DFT results

Task: estimate the PBEsol ΔSCF on r2SCAN+rVV10 geometries result for a surface Mo atom (bonded to 2 O and 10 Mo, and to Cl of the adsorbate; 1.1 Å below the adsorbate-free surface's top heavy atom; one of 2 alike) beside reacted Si2Cl6 (split into Cl4Si2 (on O) and 2 × Cl (on Mo)) on Mo(110)-(2×1) with 0.5 ML of O in threefold hollow sites (coverage 0.89 × 10¹⁴ cm⁻²) (remark: its lab check passed, but had no case like this; other products may be lower).
Answer: core-level Mo 3d5/2 binding energy (from the Fermi level, calibrated to one measured line) 228.27 eV and core-level Mo 3d5/2 binding-energy shift (relative to the substrate's own line) 0.37 eV

Task: estimate the ωB97M-V//ωB97X-D3(BJ) result for the gas-phase dissociative electron attachment e⁻ + CFClI2 → CFClI + I⁻ (remark: not checked against measurements).
Answer: thermochemical threshold energy at 0 K -1.14 eV